Ca/Hf co-substituted Al0.75Sc0.25N in the layered hexagonal phase, kept flat, with cation-site fractions of 4.17% and 4.17%, respectively (zero pressure, one Al32Sc12Hf2Ca2N48 SQS) was studied in r2SCAN+rVV10, where its effective coordination number of calcium equals 4.9, its average first-shell bond length of Ca equals 2.252 angstrom, its effective coordination number of nitrogen equals 4.5 and its average first-shell bond length of N equals 2.014 angstrom.
SrTiO3 (perovskite, 8 f.u. cell, 1 Ca in place of Sr, 1 Zr in place of Ti) (SG P1, 1 SQS cell, unstressed) was studied in r2SCAN+rVV10 (remark: not checked against measurements), where its Ca effective coordination number equals 9, its maximum displacement of calcium atoms from their ideal sites equals 0.24 angstrom, its average bond length d_av of Ti equals 1.947 angstrom, its minimum bond length around Ti equals 1.868 angstrom, its Ti effective coordination number equals 5.7 and its maximum displacement of titanium atoms from their ideal sites equals 0.14 angstrom.